Calculated properties

Within r2SCAN+SOC, GdKSe₂ (No. 166) is found to have a magnetocrystalline anisotropy coefficient of 0.20 MJ/m³ and an E_MAE of 0.15 meV per magnetic atom.
Ru₄V₃Ti (No. 47) was studied in r2SCAN+SOC, where its magnetocrystalline anisotropy coefficient equals 0.023 MJ/m³ and its E_MAE equals 0.0053 meV per magnetic atom.
Within r2SCAN+SOC, AgPtPd₄ (No. 70) is found to have a magnetocrystalline anisotropy coefficient of 5.17 MJ/m³, an E_MAE of 0.59 meV per magnetic atom, a μ₀H_K of 64 T, a magnetic hardness parameter κ of 12.50 and a theoretical limit of the magnetic energy product (BH)_max of 8 kJ/m³.
Within r2SCAN+SOC, Fe5O4F8 (Cmmm) is found to have a magnetocrystalline anisotropy coefficient of 0.31 MJ/m³, an E_MAE of 0.075 meV per magnetic atom, a μ₀H_K of 3.2 T, a magnetic hardness parameter κ of 2.58 and a theoretical limit of the magnetic energy product (BH)_max of 12 kJ/m³.
Ti2CrIr2AuAl2 (P-4m2) was studied in r2SCAN+SOC, where its magnetocrystalline anisotropy coefficient equals 0.25 MJ/m³ and its E_MAE equals 0.18 meV per magnetic atom.
Zr2Co3Ru (P63/mmc) was studied in r2SCAN+SOC, where its magnetocrystalline anisotropy coefficient equals -0.58 MJ/m³ and its E_MAE equals -0.11 meV per magnetic atom.
Ta2Mn3Sn (P63/mmc) was studied in r2SCAN+SOC, where its magnetocrystalline anisotropy coefficient equals 0.92 MJ/m³ and its E_MAE equals 0.18 meV per magnetic atom.
V3InC (Cmcm) was studied in r2SCAN+SOC, where its magnetocrystalline anisotropy coefficient equals 0.042 MJ/m³ and its E_MAE equals 0.0060 meV per magnetic atom.
Zn₄CoSc₅ (No. 123) was studied in r2SCAN+SOC, where its magnetocrystalline anisotropy coefficient equals -0.028 MJ/m³ and its E_MAE equals -0.031 meV per magnetic atom.
Within r2SCAN+SOC, V₂CsOS₂ (No. 123) is found to have a magnetocrystalline anisotropy coefficient of -0.056 MJ/m³ and an E_MAE of -0.021 meV per magnetic atom.
ZnFe₄Zr₅ (No. 123) was studied in r2SCAN+SOC, where its magnetocrystalline anisotropy coefficient equals 0.22 MJ/m³ and its E_MAE equals 0.057 meV per magnetic atom.
Pt₂Rh₅Fe (No. 139) was studied in r2SCAN+SOC, where its magnetocrystalline anisotropy coefficient equals 1.34 MJ/m³ and its E_MAE equals 0.94 meV per magnetic atom.
Ni2Zn (C2/m) was studied in r2SCAN+SOC, where its magnetocrystalline anisotropy coefficient equals 0.37 MJ/m³, its E_MAE equals 0.051 meV per magnetic atom, its μ₀H_K equals 4.1 T, its magnetic hardness parameter κ equals 3.05 and its theoretical limit of the magnetic energy product (BH)_max equals 10 kJ/m³.
Within r2SCAN+SOC, MnHf₃Sc₃Sb₂ (No. 189) is found to have a magnetocrystalline anisotropy coefficient of 0.45 MJ/m³ and an E_MAE of 0.56 meV per magnetic atom.
Within r2SCAN+SOC, CoFe₆V (No. 123) is found to have a magnetocrystalline anisotropy coefficient of 0.057 MJ/m³, an E_MAE of 0.0042 meV per magnetic atom, a μ₀H_K of 0.077 T, a magnetic hardness parameter κ of 0.14 and a theoretical limit of the magnetic energy product (BH)_max of 109 kJ/m³.
RhNi₆Cr (No. 187) was studied in r2SCAN+SOC, where its magnetocrystalline anisotropy coefficient equals 0.21 MJ/m³, its E_MAE equals 0.017 meV per magnetic atom, its μ₀H_K equals 0.48 T, its magnetic hardness parameter κ equals 0.47 and its theoretical limit of the magnetic energy product (BH)_max equals 236 kJ/m³.
Within r2SCAN+SOC, In₅CrHf (No. 123) is found to have a magnetocrystalline anisotropy coefficient of -0.13 MJ/m³ and an E_MAE of -0.13 meV per magnetic atom.
Pd₉Fe₂Ti (No. 123) was studied in r2SCAN+SOC, where its magnetocrystalline anisotropy coefficient equals -0.074 MJ/m³ and its E_MAE equals -0.041 meV per magnetic atom.
Within r2SCAN+SOC, Pt₅Co (No. 38) is found to have a magnetocrystalline anisotropy coefficient of 0.91 MJ/m³ and an E_MAE of 0.51 meV per magnetic atom.
Co₂BaAsP (No. 107) was studied in r2SCAN+SOC, where its magnetocrystalline anisotropy coefficient equals -0.25 MJ/m³ and its E_MAE equals -0.073 meV per magnetic atom.
Ga₃Ir₄NiLa₂ (No. 115) was studied in r2SCAN+SOC, where its magnetocrystalline anisotropy coefficient equals -0.57 MJ/m³ and its E_MAE equals -0.65 meV per magnetic atom.
Within r2SCAN+SOC, V6GaSb (Pm-3) is found to have a magnetocrystalline anisotropy coefficient of 0.013 MJ/m³ and an E_MAE of 0.0048 meV per magnetic atom.
Mn6Ge2N (P-4m2) was studied in r2SCAN+SOC, where its magnetocrystalline anisotropy coefficient equals -0.36 MJ/m³ and its E_MAE equals -0.046 meV per magnetic atom.
Within r2SCAN+SOC, trimanganese silicide (No. 25) is found to have a magnetocrystalline anisotropy coefficient of 0.0007 MJ/m³ and an E_MAE of 0.0001 meV per magnetic atom.
Cr₃Ca₂O₈ (No. 2) was studied in r2SCAN+SOC, where its magnetocrystalline anisotropy coefficient equals 0.37 MJ/m³, its E_MAE equals 0.12 meV per magnetic atom, its μ₀H_K equals 2.0 T, its magnetic hardness parameter κ equals 1.48 and its theoretical limit of the magnetic energy product (BH)_max equals 42 kJ/m³.
Within r2SCAN+SOC, RhV (No. 65) is found to have a magnetocrystalline anisotropy coefficient of 0.032 MJ/m³ and an E_MAE of 0.0055 meV per magnetic atom.
Co₄YCaGe₄ (No. 123) was studied in r2SCAN+SOC, where its magnetocrystalline anisotropy coefficient equals -0.0088 MJ/m³ and its E_MAE equals -0.0022 meV per magnetic atom.
GaRu₅Mg₂Si₂ (No. 127) was studied in r2SCAN+SOC, where its magnetocrystalline anisotropy coefficient equals 1.01 MJ/m³ and its E_MAE equals 0.23 meV per magnetic atom.
Within r2SCAN+SOC, Ga₃Co₄Ti (No. 139) is found to have a magnetocrystalline anisotropy coefficient of -0.25 MJ/m³ and an E_MAE of -0.038 meV per magnetic atom.
Within r2SCAN+SOC, PtPdNi₂ (No. 65) is found to have a magnetocrystalline anisotropy coefficient of 0.26 MJ/m³ and an E_MAE of 0.043 meV per magnetic atom.
Within r2SCAN+SOC, Pt₄Rh₅V₄ (No. 87) is found to have a magnetocrystalline anisotropy coefficient of 0.029 MJ/m³ and an E_MAE of 0.0082 meV per magnetic atom.
Within r2SCAN+SOC, NiFeHf₂ (No. 123) is found to have a magnetocrystalline anisotropy coefficient of -0.059 MJ/m³ and an E_MAE of -0.023 meV per magnetic atom.